Calculated properties

Mo$_{3}$Fe$_{3}$Ga$_{2}$ (R$\bar{3}$m, no. 166) was studied in PBE, where its density of states within about 0.2 eV of the Fermi level equals 0.706 states/eV per atom, its spin polarisation near the Fermi level equals 18.65 % and its largest spin moment on one atom equals 2.105 μB.
Within LDA, ZrPtNi2Si4 (Pm) is found to have a density of states within about 0.2 eV of the Fermi level of 0.401 states/eV per atom.
BiNbSe$_{4}$ (P$\bar{6}$m2, no. 187) was studied in SCAN, where its density of states within about 0.2 eV of the Fermi level equals 0.804 states/eV per atom.
Within PW91, PtTl4 (Im-3m) (at 2 GPa) is found to have a density of states within about 0.2 eV of the Fermi level of 0.576 states/eV per atom.
Na3Hg (Fm-3m) (at 1.5 GPa) was studied in LDA, where its density of states within about 0.2 eV of the Fermi level equals 0.394 states/eV per atom and its mean Fermi velocity equals 8.357 10⁵ m/s.
WNbS2Se2 (P3m1) was studied in LDA, where its density of states within about 0.2 eV of the Fermi level equals 0.469 states/eV per atom.
TiIn3N4 (Pm-3m) was studied in PBE, where its density of states within about 0.2 eV of the Fermi level equals 0.417 states/eV per atom.
Within PBEsol, Ta3WC4 (C2/m) (+1.5% biaxial strain in the (001) plane) is found to have a density of states within about 0.2 eV of the Fermi level of 0.360 states/eV per atom.
PbSi3 (C2/m) (on the lattice of SnSi3) was studied in PBE (remark: doubtful), where its density of states within about 0.2 eV of the Fermi level equals 0.044 states/eV per atom.
Within revTPSS, PtCuAl (P3m1, no. 156) (9 GPa) is found to have a density of states within about 0.2 eV of the Fermi level of 0.447 states/eV per atom and a mean Fermi velocity of 6.995 10⁵ m/s.
IrCuAl$_{6}$ (P$\bar{6}$m2, no. 187) (2.5 GPa) was studied in BLYP, where its density of states within about 0.2 eV of the Fermi level equals 0.325 states/eV per atom.
Rb2WI6 (Fm-3m) was studied in r2SCAN, where its density of states within about 0.2 eV of the Fermi level equals 1.136 states/eV per atom, its shear modulus (Hill average) equals 5.81 GPa, its Young's modulus (Hill average) equals 15.13 GPa, its elastic constant C11 equals 17.34 GPa, its elastic constant C12 equals 10.48 GPa and its elastic constant C44 equals 8.26 GPa.